Sr2Ni4GeP3 (P-4m2) by r2SCAN => absorption cross section per unit volume of a small sphere in water from 400 to 700 nm 28 μm²/μm³, absorption cross section per unit volume of a small sphere in water from 700 to 1350 nm 8.0 μm²/μm³
IrNi₂Sc₃Sn₃ (P-62m, No. 189) by r2SCAN => absorption cross section per unit volume of a small sphere in water from 400 to 700 nm 12 μm²/μm³, absorption cross section per unit volume of a small sphere in water from 700 to 1350 nm 4.1 μm²/μm³
FeTi₂W (P4/mmm, No. 123) by r2SCAN => absorption cross section per unit volume of a small sphere in water from 400 to 700 nm 13 μm²/μm³, absorption cross section per unit volume of a small sphere in water from 700 to 1350 nm 4.5 μm²/μm³
Ba2AgZn2 (Amm2) by r2SCAN => absorption cross section per unit volume of a small sphere in water from 400 to 700 nm 33 μm²/μm³, absorption cross section per unit volume of a small sphere in water from 700 to 1350 nm 6.3 μm²/μm³
C₃S₆Ta₆Y (C2/m, No. 12) by r2SCAN => absorption cross section per unit volume of a small sphere in water from 400 to 700 nm 16 μm²/μm³, absorption cross section per unit volume of a small sphere in water from 700 to 1350 nm 10 μm²/μm³
In₄Pd₅Sc (P4/mmm, No. 123) by r2SCAN => absorption cross section per unit volume of a small sphere in water from 400 to 700 nm 26 μm²/μm³, absorption cross section per unit volume of a small sphere in water from 700 to 1350 nm 6.2 μm²/μm³
C₂NbTa₂ (C2/c, No. 15) by r2SCAN => absorption cross section per unit volume of a small sphere in water from 400 to 700 nm 12 μm²/μm³, absorption cross section per unit volume of a small sphere in water from 700 to 1350 nm 4.9 μm²/μm³
Pd₈SbSi₂ (C2/m, No. 12) by r2SCAN => absorption cross section per unit volume of a small sphere in water from 400 to 700 nm 19 μm²/μm³, absorption cross section per unit volume of a small sphere in water from 700 to 1350 nm 6.1 μm²/μm³